DFT results

- Zr3ScAg4 [I4mm]: HISS+SOC volume 20.2 Å³ per atom